compound & case & method & remark & result \\
\hline
rs-Al₀.₇₅Sc₀.₂₅N doped with 4.17 cation% Hf and 4.17 anion% C & fully relaxed Al₃₄Sc₁₂Hf₂C₂N₄₆ supercell, one special quasi-random structure & r²SCAN+rVV10 & not checked against measurements & cell length a 4.207 angstrom \\
(Zn, Zr) co-doped layered hexagonal AlN with 16.7% Zn and 16.7% Zr on the cation sites, layers held flat & epitaxially strained to the (0001) plane of the wurtzite phase at +2% biaxial strain, single Al₃₂Zn₈Zr₈N₄₈ SQS & r²SCAN+rVV10 & not checked against measurements & cell length a 3.285 angstrom; lattice constant c 4.524 angstrom \\
ZB GaN containing 8.33% iron (cation basis) & fully relaxed Ga₄₄Fe₄N₄₈ supercell, one special quasi-random structure & r²SCAN & not checked against measurements; an electronic state is unsure & cell length a 4.504 angstrom \\
As-doped layered hexagonal AlN, held flat, with As on 2.08% of anion sites & unstrained Al₄₈N₄₇As supercell & GGA-PBEsol & not checked against measurements & cell length a 3.318 angstrom; lattice constant c 4.195 angstrom \\
cubic zinc-blende Zn₀.₆₇Mg₀.₃₃O with Sc substituted on 4.17% of the cation sites and 2.08% of the cation sites left vacant for charge compensation & fully relaxed Zn₂₉Mg₁₆Sc₂O₄₈ supercell, one special quasi-random structure & GGA-PBEsol & not checked against measurements & cell length a 4.568 angstrom \\
(In + Cl)-doped rutile TiO₂ (16-f.u. cell, 1 Ti replaced with In, 1 O replaced with Cl) & lowest-energy arrangement identified, zero stress, space group Cm (No. 8), axes of the ideal rutile cell with a ≤ b & DFT-LDA & not checked against measurements; the rutile cell can't hold a distortion that may lower it & a-axis length 4.590 angstrom; b-axis lattice constant 4.635 angstrom; lattice parameter c 2.954 angstrom; formula-unit volume 31.41 Å^3; greatest deviation of any interaxial angle from 90° 1.7 ° \\
rock salt ZnO with Ga on 8.33% of the cation sites and compensating vacancies on 4.17% of the cation sites & stress-free, one quasi-random Zn42Ga4O48 cell & DFT-LDA & - & cell length a 4.205 angstrom \\
beryllium-doped ZnO, hexagonal BN-like polymorph with planarity enforced, 25% cation-site doping & epitaxially strained to the (0001) plane of the wurtzite phase at 0% biaxial strain, single Zn₃₆Be₁₂O₄₈ SQS & r²SCAN+rVV10 & not checked against measurements & cell length a 3.089 angstrom; lattice constant c 4.990 angstrom \\